Ag (Fm-3m), Pb solute atom at an Ag lattice site, coherent TB on (111), / r2SCAN (VASP) / relaxation volume (far from the fault): 4.9 Å³
zincblende GaAs, rhenium incorporated on the gallium sublattice, lowest-energy structure taken separately for each charge / DD-r2SCAN / isotropic principal value of the elastic dipole (positive if it expands the crystal) (charge +1, Fermi level at the valence band top): 0.8 eV
amorphous Al2O3 on amorphous In3GaZn2O8, O atom (bonded to 3 Al at 1.77 to 1.88 Å; 2.4 Å from the defect's centre; 2.7 Å into the amorphous Al2O3 from the interface) at an O vacancy (charge +2; 3.3 Å into the amorphous Al2O3 from the interface) in a stack / HSE06 ΔSCF (remark: atoms' shifts narrowly missed their lab check; one small model of the interface; includes a wider rearrangement of the stack) / core-level O 1s binding-energy shift (relative to the same atom without the defect): 1.02 eV
clean silicon (111) surface with its 2×2 adatom–rest-atom reconstruction, surface Si atom (bonded to 3 Si, and to Si of the adsorbate; 1.1 Å below the adsorbate-free surface's top heavy atom) beside reacted SiH2Cl2 (split into ClH2Si (on Si) and Cl (on Si)), coverage 0.65 × 10¹⁴ cm⁻² / r2SCAN ΔSCF on r2SCAN+rVV10 geometries (remark: its lab check passed, but had no case like this; the real surface's full reconstruction is left out; other products may be lower) / core-level Si 2p3/2 binding energy (from the vacuum level of the adsorbate-free surface, calibrated to one measured line): 104.13 eV / core-level Si 2p3/2 binding-energy shift (relative to the substrate's own line): 0.06 eV / initial-state part of the Si 2p3/2 shift (relative to the substrate's own line): -0.13 eV / final-state (screening) part of the Si 2p3/2 shift (relative to the substrate's own line): 0.19 eV
Al2O3 on the cation-terminated In0.5Ga0.5As(001) surface, Al atom (bonded to 3 O at 1.70 to 1.80 Å and 1 In at 2.79 Å; 1.9 Å from the defect's centre; 2.6 Å into the amorphous Al2O3 from the interface) at an O vacancy (charge 0; 0.8 Å into the amorphous Al2O3 from the interface) in a stack / PBEsol ΔSCF on HSE06 geometries (remark: atoms' shifts narrowly missed their lab check; one small model of the interface; the alloy is an ordered stand-in; atoms move off their sites; the frozen core made Al's shifts 12% off in test molecules) / core-level Al 2p binding-energy shift (relative to the same atom without the defect): -0.54 eV / initial-state part of the Al 2p shift (relative to the same atom without the defect): 0.21 eV / final-state (screening) part of the Al 2p shift (relative to the same atom without the defect): -0.75 eV
ZrSe2-supported ZrSSe layer (Se-Zr-S bottom to top) in the registry halfway between AbC AbC and AbC BcA, bottom-up stacking notation, uppercase anions, strained into a commensurate 1×1 cell / optB86b-vdW (remark: not checked against measurements; sensitive to the choice of valence shells) / energy relative to AbC AbC stacking: 34.20 meV per unit cell / interlayer spacing between the facing atomic planes: 3.160 Å
amorphous In-Zn oxide (In:Zn = 1:5), O atom (neighbours Zn at 1.84 Å (which has 3 O), Zn at 1.96 Å (4 O), Zn at 1.99 Å (3 O), Zn at 2.03 Å (4 O); 1.88 Å from the defect) at an O vacancy (charge 0; the missing O was bonded to 1 In and 4 Zn; nearest metals Zn at 1.7 Å, Zn at 1.7 Å, In at 2.3 Å, Zn at 2.3 Å and Zn at 2.4 Å), 1 eV broadening, energy scale calibrated to ZnO's measured peak / r2SCAN with a full core hole (remark: not checked against measurements; a learned potential made the glass; it may ionize in a larger cell) / peak cross-section of the O K-edge absorption (1st of 3 peaks): 0.49 Mb / peak cross-section of the O K-edge absorption (2nd of 3 peaks): 0.98 Mb / peak cross-section of the O K-edge absorption (3rd of 3 peaks): 0.49 Mb
Na2Si2O5 in the amorphous state, reaction Na-O + H2 → Na-H + H-O of one molecule with one Na-O bond, barrier top at a typical 2.23 Å bond, attacked Na 5-fold coordinated by O, leaving O bound to 1 Si and 3 Na at 97°, 97° and 134° to the bond / r2SCAN+rVV10 (remark: a learned potential made the glass; other bonds change too; the attacked bond doesn't fully break) / Bader charge of the attacked Na: 0.84 e / Bader charge of the leaving O: -1.46 e / Bader charge of the molecule's attacking H: -0.75 e / Bader charge of the transferred H: 0.61 e
Ti(0001) (clean surface), C atom (in C3H7O; bonded to 3 H and C; one of 2 alike) of reacted iPrOH (split into C3H7O (on Ti) and H (on Ti)), coverage 0.84 × 10¹⁴ cm⁻² / RPBE ΔSCF on r2SCAN+rVV10 geometries (remark: its lab check passed, but had no case like this; other products may be lower) / core-level C 1s binding energy (from the Fermi level, calibrated to one measured line): 285.05 eV
B interstitial near the amorphous SiO2/amorphous InGaZnO4 interface, host a-SiO2, depth from interface 2: 0.6 Å, bonded neighbors: 3 O at q = +3, 3 O at q = +1 / HISS (remark: one site in one model; includes a wider rearrangement of the stack; the defect moves or rebonds away from this site; not converged with the cell's size; an unsure charge correction; the same calculation in HSE06 missed its lab check) / effective correlation energy U (charge +2): -3.08 eV
dissociation step Ru(CO)4(a) → Ru(CO)3(a) + CO(a) on the Al-terminated RuAl(100) slab with extra Al preadsorbed at an areal density of 14.9 nm⁻², in-plane cell area 1.07 nm² / harmonic transition-state theory on r2SCAN+rVV10//rev-vdW-DF2 (remark: the same calculation in rev-vdW-DF2 missed its lab check on clean surfaces' barriers; the layer is metastable; may be too fast, as any rise to the separated fragments isn't counted) / log10 of the forward rate constant in s⁻¹ (200 °C): 12.2 / log10 of the forward rate constant in s⁻¹ (300 °C): 12.3 / log10 of the forward rate constant in s⁻¹ (400 °C): 12.4 / log10 of the reaction probability per collision from the gas (300 °C): 0.0
clean rutile TiO2(110) surface, reaction Ti* + SnCl4(g) → [1 Sn in Ti's place]* + TiCl4(g) at a top Ti atom (originally bonded to 5 O), surface area of 1.15 nm² per cell / rev-vdW-DF2//r2SCAN+rVV10 (remark: not checked against measurements; sensitive to the slab's thickness) / reaction energy of the conversion: 1.27 eV
(0001) face of beta-Si3N4 carrying 6.0 NH2 sites and 6.0 NH sites per nm², band of the antisymmetric N-H stretch of hydrogen-bonded NH2 bonded to Si (one mode per cell) at the reacting site after the step N-H* + RuCp2 → N-Ru(C5H5)* + CpH, in-plane cell area of 1.5 nm² / rev-vdW-DF2 (remark: the product may have lower forms) / mean length of the stretching bonds: 1.021 Å
SiH2Cl2 adsorbed on fluorinated rutile GeO2(110) with 5.6 terminal and 5.6 bridging F per nm², coverage 0.93 × 10¹⁴ cm⁻², molecular state / r2SCAN+rVV10 (remark: at best metastable, as a reacted form is lower in r2SCAN+rVV10) / shortest nonbonded distance from adsorbate Cl to surface F: 3.23 Å / largest change in Si-Cl bond length on adsorption: 0.005 Å / largest change in Si-H bond length on adsorption: -0.002 Å
monoclinic HfO2 (P21/c), carbon–titanium defect pair (C_O–Ti_Hf), defect charge +1, S = 1/2, O position (3 × Hf, d_avg = 2.08 Å), ~C1 point symmetry / PBEsol on HSE06 geometries (remark: this charge is never the stable one) / net spin on all the C atoms: 0.52 electrons / net spin on all the Hf atoms: 0.07 electrons / net spin on all the O atoms: 0.27 electrons / net spin on all the Ti atoms: 0.14 electrons
(0001) LaF3, reaction La* + 3 F* + 2 CF3COOH(g) → La vacancy + LaF(CF3COO)2(g) + 2 HF(g) at a top La atom (originally bonded to 9 F), surface area of 1.33 nm² per cell / ωB97M-V//r2SCAN+rVV10 (remark: r2SCAN+rVV10 missed its lab check on which materials etch) / overall reaction energy per atom removed: 6.03 eV
La_Ta in the TiN(001)/a-Ta2O5/TiN(001) stack with 5.2 excess O per nm², mixed N/O site (1 N, 6 O), 2.9 Å from the electrode's outermost plane at interface 1, 8.6×10¹³ cm⁻² / hybrid DFT (HSE06) (remark: one site in one model; includes a wider rearrangement of the stack; another form of the defect shifts it differently; only its sign was checked against measurements) / shift of the electron barrier (positive if the effective work function rises): 0.04 eV
P vacancy with added F near the interface of Al2O3 on In-terminated InP(001), 2.0 Å into InP from interface 1 (cation-terminated top (001) face of InP, in contact with Al2O3) / DFT (r2SCAN) (remark: one site in one model; includes a wider rearrangement of the stack; not checked against measurements) / binding energy (positive if bound) relative to a free F atom (charge -1 before and after): 4.92 eV / binding energy (positive if bound) relative to a free F atom (Fermi level at the VBM of InP): 4.82 eV
non-crystalline In-Ga oxide of metal composition In:Ga = 2:1, H atom (neighbours In at 1.85 Å (which has 5 O), In at 2.05 Å (5 O), In at 2.13 Å (6 O); nearest O at 2.39 and 2.40 Å) at interstitial H (charge -1; as H on metal; nearest metals In at 1.8 Å, In at 2.0 Å, In at 2.1 Å, Ga at 3.2 Å and In at 3.5 Å) / DFT (r2SCAN) (remark: such values missed their lab check, which had only other elements; a learned potential made the glass; usually not the lowest form at this charge; the sign means little, as η is near 1) / quadrupole coupling C_Q of ²H: -0.044 MHz / field-gradient asymmetry η: 0.89
amorphous SiO2 bearing 2.1 trimethylsiloxy (OSiMe3) groups and 2.1 OH per nm², O atom (in C5H8O2; bonded to C, and to Si of the surface; accepting an H bond from O) of reacted acetylacetone (enol) (turned into C6H11O2 (with CH3 from the slab, on Si)), coverage 0.69 × 10¹⁴ cm⁻² / r2SCAN on r2SCAN+rVV10 geometries (remark: one small patch, and a learned potential made the glass; the surface is metastable, as it has a lower form; other products may be lower) / Bader charge of O (ground state): -1.39 e / Bader charge of O (with the core hole, counting its charge): -0.81 e / adsorbate's gain of Bader electrons with the core hole (which overstates the charge transfer): 0.28
Zn diffusion along the Σ = 9 (114)[1-10] symmetric tilt boundary in body-centered cubic Mo / RPBE (remark: the same calculation in r2SCAN missed its lab check) / activation energy including any defect formation (along [1-10]): 1.91 eV / activation energy including any defect formation (along [22-1]): 2.77 eV / activation energy in the easiest direction minus the bulk's: -2.01 eV / activation energy in the easiest direction minus the bulk's, plus the segregation energy: -2.56 eV
(110) MgF2, ligand transfer F* + BCl3 → Cl* + BFCl2, which hands Cl to a top Mg atom (originally bonded to 5 F; already with 1 Cl in place of as many F), surface area of 1.58 nm² per cell / r2SCAN+rVV10 (remark: not checked against measurements; the product has a lower form) / reaction energy (from the separated reactants to the separated products): 0.45 eV / desorption energy of the gaseous product: 0.81 eV
the aqueous cleavage of the Si-O bond of Si(OSiH3)2F-OSiH3 (a cluster model of SiO2) by HF with H3O⁺, 3 further explicit waters, etchant at 1 mol/L, its parts already together, associative path / r2SCAN-D4/SMD//B3LYP-D4 (remark: this method missed its lab check; in ωB97M-V/SMD it lies below a neighboring minimum, so is no barrier from that side) / Gibbs energy of the second transition state relative to the separated reactants (H transfer, 25 °C): 52.7 kJ/mol
parallel bilayer of H-WTe2 on GaS sliding from AbbA BcB to AbbA CaC stacking, bottom-up stacking notation, uppercase anions, strained into a commensurate 1×1 cell / HSE06-D3(BJ) on r2SCAN+rVV10 geometries (remark: not checked against measurements) / change in the electrostatic potential step (vacuum above minus below): 46.0 mV / switchable 2D polarization (half the magnitude of the change in the vertical dipole per area): 0.204 pC/m